DFT results

low-density a-InGaZnO4 model with ρ = 5.24 g·cm⁻³, O atom (bonded to 2 In and 1 Ga; 3.88 Å from the defect) at interstitial H (charge -1; as H on metal; nearest metals In at 1.8 Å, In at 1.9 Å, Zn at 2.8 Å, Zn at 3.0 Å and Zn at 3.3 Å) by LAK on r²SCAN geometries (remark: such values missed their lab check; a learned potential made the glass; usually not the lowest form at this charge; includes a lasting rearrangement of the glass) => ¹⁷O NMR quadrupolar coupling parameter C_Q 4.29 MHz